- tetragonal ScZnGa2 (No. 123): r2SCAN CIELAB lightness 85, CIELAB a* -2, b* coordinate in CIELAB colour space -2, metric chroma C*_ab 3
- rhombohedral In6AsO12 (No. 148): HSE06 calculated direct gap E_g^dir 0.45 eV
- SnGe2O4 (P42/mbc): r2SCAN bulk modulus B_0 74 GPa
- orthorhombic Cs2RbNpO5 (No. 71): r2SCAN neptunium 5f occupation number per atom 3.5, occupied Np 5f band center relative to the valence band maximum -2.02 eV, oxygen 2p occupation number per atom 4.7, occupied O 2p band center relative to the valence band maximum -1.98 eV
- tetragonal MgAgIn14 (No. 123): r2SCAN unscreened plasma energy of the conduction electrons 7.58 eV, lowest bare plasma energy over all polarisations 7.05 eV, position of the lowest plasmon resonance 11.13 eV, −Re(ε)/Im(ε) at a wavelength of 633 nm 2.7, percentage of solar radiation absorbed by an opaque slab 10 %, light transmittance τ_v of a 10 nm layer 14 %
- double perovskite NiMnSc2O6: r2SCAN+U nickel 3d occupation number per atom 8.2, occupied Ni 3d band center relative to the valence band maximum -2.77 eV, manganese 3d occupation number per atom 4.8, occupied Mn 3d band center relative to the valence band maximum -4.16 eV, scandium 3d occupation number per atom 1.2, occupied Sc 3d band center relative to the valence band maximum -3.28 eV
- tetragonal PbCeOS2 (No. 129): HSE06 magnitude of the largest Ce magnetic moment within atomic spheres 0.58 Bohr magnetons
- triclinic CsSbO(OH)4 (No. 2): r2SCAN oxygen 2p occupation number per atom 5.1, occupied O 2p band center relative to the valence band maximum -2.16 eV, hydrogen 1s occupation number per atom 0.3, occupied H 1s band center relative to the valence band maximum -5.41 eV